DFT results

Zn2Al3 in P-3m1, no. 164, (10-10) surface plane, 9.7 Å thick film; rMS-RPBEl (remark: doubtful); D(E) averaged from about 0.2 eV below to about 0.2 eV above E_F 0.356 states/eV per atom
In8PAs3Sb4 in Pm, no. 6, neutral antisite arsenic on the antimony sublattice (site 4 of 4), 32-atom supercell, elemental reference states; DFT-LDA (remark: doubtful: it includes the strain energy of another functional's geometry); formation enthalpy -0.05 eV
ZrNi2Si2 in P4/nmm, no. 129; hybrid DFT (HSE06) (remark: doubtful: it includes the strain energy of another functional's geometry); ΔH_f -0.87 eV atom⁻¹
Pd4Cu3Al2 in P-3m1, no. 164; PET-OMat-S (machine-learned potential); C44 41.77 GPa; isotropic Poisson ratio (VRH) 0.371; v_L (polycrystal) 4.830 km s⁻¹; polycrystalline transverse sound velocity 2.190 km s⁻¹; Debye temperature derived from elastic moduli 306.8 K
La3YO6 in R-3, no. 148, titanium-for-yttrium substitution (site 1 of 2), 1/4 substitution; DFT (PBEsol); total spin magnetic moment of the cell 1 μB; maximum local spin moment 0.558 μB
PtPdCu2, thin (110)-oriented layer, slab thickness of about 8 Å; OFR2; electron work function 5.17 eV
Pt2Cu2Al in R-3m, no. 166, neutral antisite copper on the aluminum sublattice, 35-atom supercell, elemental reference states; hybrid DFT (HSE06) (remark: doubtful: it includes the strain energy of another functional's geometry); formation enthalpy -0.18 eV
GaAlPSb in Cm, no. 8; DFT (r2SCAN); theoretical band-gap energy 0.61 eV
NiSeS in R-3m, no. 166, free-standing 2D crystal, number of layers: 1; r2SCAN+rVV10; cleavage energy E_cl 0.48 J/m²
Mo2SSe2Te in R3m, no. 160, neutral antisite molybdenum on the tellurium sublattice, 24-atom supercell, elemental reference states; MACE-MPA-0 (machine-learned potential) (remark: doubtful: it includes the strain energy of another functional's geometry); formation enthalpy 2.73 eV
Y2LuScO6 in P-6m2, (11-20) surface, 7.2 Å film; r2SCAN+D3(BJ)-ATM; valence band maximum below the vacuum level 4.81 eV
Cs2CaCdI6 in P-3m1, (10-10) surface, 21.4 Å film; DFT (r2SCAN); valence band maximum below the vacuum level 5.75 eV
Sn2Ge2RuP4 in P1, no. 1; PET-OMat-S (machine-learned potential); ΔH_f -0.14 eV atom⁻¹
GaAl3Sb4 in Amm2, neutral Sb interstitial, 32-atom cell, from the pure elements; TM (remark: doubtful: it includes the strain energy of another functional's geometry); formation enthalpy 2.23 eV
purple plague (AuAl2), silicon-for-aluminum substitution, 1/16 substitution; vdW-DF2; D(E) averaged from about 0.4 eV below to about 0.4 eV above E_F 0.275 states/eV per atom
MoO3-II, magnesium-for-molybdenum substitution, 1/8 substitution; r2SCAN+rVV10; a-axis lattice constant 4.026 angstrom; lattice parameter b 3.657 angstrom; length of lattice vector c 7.426 angstrom; mean dopant–neighbour distance over the 4 closest atoms 1.966 angstrom; relative change in volume per atom 7.994 %
Mg2HfIn in P4/mmm, no. 123, niobium-for-hafnium substitution, 1/8 substitution; DFT (r2SCAN); substitution energy 0.47 eV
Hf2CuGa in Fm-3m, no. 225, (110) surface plane, 4.6 Å thick film; DFT (r2SCAN); average nearest-neighbor distance ⟨d_NN⟩ 2.655 angstrom; film thickness measured between the outermost atomic centers 3.014 angstrom; shortest interatomic distance 2.600 angstrom
Hf4FeSi in P4/mcc, no. 124, (101) surface plane, 4.1 Å thick film; DFT-LDA; electron work function 3.54 eV
ZrV2SnSe8 in P2/m, no. 10, tantalum-for-vanadium substitution (site 1 of 2), 1/4 substitution; SOGGA; D(E) averaged from about 0.4 eV below to about 0.4 eV above E_F 0.535 states/eV per atom; spin polarization around the Fermi energy 49.19 %; total spin magnetic moment of the cell 3.607 μB; maximum local spin moment 1.607 μB
YAu3 in Pmmn, no. 59, (001) surface plane, 15.3 Å thick film; DFT (r2SCAN); specific surface energy 1.34 J/m²
AgCuHgSiSe4 in I-4, no. 82, gallium-for-mercury substitution, 1/4 substitution; DFT (r2SCAN); a-axis lattice constant 5.872 angstrom; length of lattice vector c 11.12 angstrom; mean dopant–neighbour distance over the 4 closest atoms 2.628 angstrom; relative change in volume per atom -0.471 %
La3Rh2In3 in P-62m; PBEsol+DMFT; largest long-lived d-shell local moment in the paramagnetic state 0.000 μB; largest instantaneous d-shell magnetic moment 1.181 μB; m*/m_band 1.028
PtAgBi6 in R-3, no. 148, cadmium-for-silver substitution, 1/4 substitution; DFT (r2SCAN); a-axis lattice constant 6.991 angstrom; length of lattice vector c 16.68 angstrom; mean dopant–neighbour distance over the 6 closest atoms 3.057 angstrom; relative change in volume per atom 1.050 %
Sc3SiSe2 in Immm, no. 71, sulfur-for-selenium substitution, 25% S substitution; r2SCAN+D3(BJ)-ATM; D(E) averaged from about 0.4 eV below to about 0.4 eV above E_F 0.326 states/eV per atom
KCoCl3 in P63/mmc, (10-10) surface, 5.9 Å film; DFT (PBEsol); theoretical band-gap energy 0.00 eV
scheelite-type RbO4I, (001) surface plane, 6.5 Å thick film; hybrid DFT (HSE06); electron affinity (EA) 3.99 eV
Zr2FeIn, thin (110)-oriented layer, slab thickness of about 9 Å, indexed in the ordered cell, In atoms nearest the surface replaced with Sn; hybrid DFT (HSE06); electron work function 3.98 eV
AuBiTe, thin (001)-oriented layer, thickness t ≈ 10 Å (ordered-cell indices); DFT (r2SCAN); electron affinity (EA) 4.24 eV
InAl2P3 in R3, no. 146, neutral phosphorus-site vacancy (site 4 of 4), 48-site supercell; r2SCAN+D3(BJ)-ATM; total spin magnetic moment of the cell 1 μB; maximum local spin moment 0.082 μB
InSbSe in Pm, sheet, 1 layer; rVV10; hole eff. mass (directional harmonic avg.) 3.586 m0
La2STe2 in Cmc21, (100) surface, 9.0 Å film; vdW-DF3-opt1 (remark: doubtful: it includes the strain energy of another functional's geometry); specific surface energy 0.74 J/m²